Simulation summary

SrPb3Ti2O8 [Amm2] by DFT-HSE06 => computed band-gap energy 2.4 eV